Simulation summary

| Crystal | Space group | Functional | Result |
|---|---|---|---|
| MnTcO3 | R3c | r²SCAN with spin-orbit coupling | weak ferromagnetic moment per magnetic atom 0.004 μB; spin canting angle 0.12 ° |
| SbAsTe3 | C2/m | r2SCAN meta-GGA | high-frequency dielectric constant ε∞ (r2SCAN) 27.03 |
| ThMn2AlGe | I4mm | r2SCAN meta-GGA | bulk elastic modulus 90 GPa |
| tetragonal gallium(II) oxide | No. 84 | r²SCAN+rVV10 | volume 16.5 A^3/atom |